DFT-PBEsol predicts that monoclinic ordered Ga0.5Al0.5N (space group Cm, #8) has a ρ_calc of 4.745 g/cm3, an average distance from each atom to its closest neighbor of 1.905 Å, a unit-cell edge length a of 11.55 Å, a lattice constant b of 3.147 Å, a cell length c of 7.457 Å and a conventional unit cell angle β of 105.0 °.
WC gives BaTaO3 (space group Pm-3m) (-3% biaxial strain in the (001) plane, other dimensions held) an electronic density of states near the Fermi level (within about 0.2 eV) of 0.211 states/eV per atom.
PBE+D3(BJ) predicts that TaPt3Se8 (space group P2/m) (+1.2% biaxial strain in the (100) plane) has a calculated band gap Eg of 0.0 eV.
SevenNet-l3i5 (machine-learned potential) gives orthorhombic ordered In0.5Ga0.5Se0.25Te0.75 (space group Fmm2, #42) (remark: without LO-TO splitting) a highest-frequency Γ mode without LO–TO splitting of 227 cm^-1.
SevenNet-0 (machine-learned potential) predicts that monoclinic BaYbMg4Bi4 (space group C2/m, #12) has a lowest ω_opt(Γ) (< 0 if imaginary) of 25.65 cm^-1.
DFT-PBEsol gives a 2D form of Sb2S3 (antimony trisulfide) (+0.5% in-plane biaxial strain) (remark: without LO-TO splitting) a highest-frequency Γ mode without LO–TO splitting of 286 cm^-1.
DFT-PBEsol gives trigonal Ti3Nb3Al2C4 (space group P3m1, #156) an E_form of -0.8 eV/atom.
DFT-PBE predicts that orthorhombic Pb2LaNbO6 (space group Pmm2, #25) (remark: doubtful: it includes the strain energy of another functional's geometry) has an E_form of -2.2 eV/atom.